Simulation summary

1. B3 AlP, (110) surface, 7.7 Å film: PBEsol mean NN distance 2.337 Å, slab thickness between the outermost nuclei 6.212 Å, smallest interatomic separation 2.329 Å
2. stishovite (SiO₂), (110) surface, 5.9 Å film: PBEsol mean NN distance 1.709 Å, slab thickness between the outermost nuclei 5.538 Å, smallest interatomic separation 1.672 Å
3. TiNbO₄ (Cmmm, no. 65), (100) surface, 13.2 Å film: PBEsol mean NN distance 1.906 Å, slab thickness between the outermost nuclei 12.78 Å, smallest interatomic separation 1.808 Å
4. CoIr₂ (P3̄m1, no. 164), (0001) surface, 6.4 Å film: PBEsol mean NN distance 2.537 Å, slab thickness between the outermost nuclei 4.035 Å, smallest interatomic separation 2.537 Å
5. FeRh, (110) film, about 10 Å thick, with Zr for the outermost Fe: PBEsol mean NN distance 2.569 Å, thickness t measured between outermost atomic centres 9.123 Å, substituent–host NN distance in the slab 2.610 Å
6. Ruddlesden-Popper Ba₂PbO₄ (I4/mmm, no. 139), (001) surface, 19.9 Å film: PBEsol mean NN distance 2.289 Å, slab thickness between the outermost nuclei 17.46 Å, smallest interatomic separation 2.121 Å
7. bcc Ta, (001) surface, 11.5 Å film: PBEsol mean NN distance 2.785 Å, slab thickness between the outermost nuclei 9.547 Å, smallest interatomic separation 2.738 Å
8. PbZnSSe (P3m1, no. 156), (112̄0) surface, 5.9 Å film: LDA (remark: doubtful: the cells may differ in a second way, such as a distortion that only some of them made, so their differences needn't come from the stated change) mean NN distance 2.376 Å, slab thickness between the outermost nuclei 5.079 Å, smallest interatomic separation 2.177 Å
9. YInCl2 (R3m), sheet, 3 layers: PBE+D3(BJ) mean NN distance 2.748 Å, thickness t measured between outermost atomic centres 24.09 Å, average interlayer distance d 9.026 Å
10. ZnSnO₃ (C2/m, no. 12), (001) surface, 7.5 Å film: PBEsol mean NN distance 1.953 Å, slab thickness between the outermost nuclei 6.806 Å, smallest interatomic separation 1.873 Å
11. TiNi₂AuZn₂ (P4mm, no. 99), (110) surface, 6.3 Å film: PBE mean NN distance 2.510 Å, slab thickness between the outermost nuclei 4.412 Å, smallest interatomic separation 2.390 Å
12. LiAl3, (111) film, about 12 Å thick, with In for the outermost Al: PBEsol mean NN distance 2.814 Å, thickness t measured between outermost atomic centres 9.785 Å, substituent–host NN distance in the slab 2.835 Å
13. O1-NiO₂ (P3̄m1, no. 164), 2D slab, 2 layers: PBE+D3(BJ) mean NN distance 1.880 Å, thickness t measured between outermost atomic centres 6.349 Å, average interlayer distance d 4.455 Å
14. CdGeN₂ (P3m1, no. 156), (112̄0) surface, 8.2 Å film: PBEsol mean NN distance 1.912 Å, slab thickness between the outermost nuclei 7.280 Å, smallest interatomic separation 1.743 Å
15. monoclinic LaBO₃, (010) surface, 5.1 Å film: PBE mean NN distance 1.566 Å, slab thickness between the outermost nuclei 4.625 Å, smallest interatomic separation 1.346 Å
16. rock-salt ScN (Fm-3m), (001) surface, 6.7 Å film: PBEsol mean NN distance 2.179 Å, slab thickness between the outermost nuclei 4.373 Å, smallest interatomic separation 2.172 Å